Computed values

At the DFT (r2SCAN) level, orthorhombic Li1 Mn1 S5 Sm2 (space group Cmc2$_{1}$, no. 36) shows a c-axis electron effective mass of 0.54 mₑ, an effective electron mass in the b direction of 0.65 mₑ and a m$_{e}$*[100] of 1.1 mₑ. At the r2SCAN+rVV10 level, monoclinic Al1 Ba1 Te4 Y1 (space group P2$_{1}$/m, no. 11) shows an effective mass m$_{n}$* for electrons 13° away from the a axis of 0.41 mₑ, an effective electron mass in the b direction of 0.53 mₑ and an electron m* at 13° relative to the a–b plane normal of 0.61 mₑ. According to r2SCAN+rVV10, Na4EuGe2Te6 (space group C2) has a m$_{e}$* (⊥ bc) of 0.53 mₑ, an effective electron mass in the b direction of 0.54 mₑ and a c-axis electron effective mass of 0.97 mₑ. At the r2SCAN+rVV10 level, tetragonal ordered Hg$_{0.5}$Cd$_{0.5}$At$_{2}$ (space group P$\bar{4}$m2, no. 115) shows a conduction-band effective mass parallel to the ab plane of 0.14 mₑ and a c-axis electron effective mass of 0.19 mₑ. At the DFT (r2SCAN) level, rhombohedral Ca6 Cr2 H1 N6 (space group R$\bar{3}$, no. 148) shows a conduction-band effective mass parallel to the ab plane of 3.5 mₑ and a c-axis electron effective mass of 3.5 mₑ. According to r2SCAN+rVV10, monoclinic Cs2 Se3 Th1 (space group C2/m, no. 12) has an electron effective mass at 2° from the normal to the bc plane of 0.95 mₑ, an effective electron mass in the b direction of 0.98 mₑ and an effective electron mass at 2° to the c direction of 1.4 mₑ. At the DFT (r2SCAN) level, trigonal Pb1 Ra1 Sn1 (space group P3m1, no. 156) shows a conduction-band effective mass parallel to the ab plane of 0.11 mₑ and a c-axis electron effective mass of 0.18 mₑ. At the DFT (r2SCAN) level, hexagonal Ho1 N7 Si4 Sr1 (space group P6$_{3}$mc, no. 186) shows a conduction-band effective mass parallel to the ab plane of 0.44 mₑ and a c-axis electron effective mass of 0.62 mₑ. According to r2SCAN+rVV10, tetragonal At1 H1 Yb1 (space group P4/nmm, no. 129) has a conduction-band effective mass parallel to the ab plane of 0.49 mₑ and a c-axis electron effective mass of 0.43 mₑ. According to DFT (r2SCAN), Y2O2(SO4) (space group I-42m) has a conduction-band effective mass parallel to the ab plane of 0.82 mₑ and a c-axis electron effective mass of 5.8 mₑ. At the r2SCAN+rVV10 level, trigonal Cd2 Pb1 Sb2 (space group P$\bar{3}$m1, no. 164) shows a conduction-band effective mass parallel to the ab plane of 0.12 mₑ and a c-axis electron effective mass of 0.13 mₑ. At the DFT (r2SCAN) level, tetragonal Bi2 O4 Sr1 (space group I4$_{1}$, no. 80) shows a conduction-band effective mass parallel to the ab plane of 0.60 mₑ and a c-axis electron effective mass of 11 mₑ. According to r2SCAN+U+rVV10, rhombohedral As2 Cl12 Cs4 Mn1 (space group R$\bar{3}$m, no. 166) has a conduction-band effective mass parallel to the ab plane of 0.62 mₑ and a c-axis electron effective mass of 0.95 mₑ. According to r2SCAN+rVV10, monoclinic C$_{9}$H$_{13}$NO$_{3}$ (space group P2$_{1}$, no. 4) has an electron effective mass at 2° from the normal to the bc plane of 3.6 mₑ, an effective electron mass in the b direction of 9.2 mₑ and an effective electron mass at 2° to the c direction of 16 mₑ. At the r2SCAN+U+rVV10 level, C12H24Ca2CoN6O24 (space group P-1) shows an effective mass m$_{n}$* for electrons 8° away from the a axis of 20 mₑ. According to DFT (r2SCAN), orthorhombic Ca1 La1 N1 O1 (space group Pmma, no. 51) has a m$_{e}$*[100] of 0.53 mₑ, a c-axis electron effective mass of 0.78 mₑ and an effective electron mass in the b direction of 0.86 mₑ.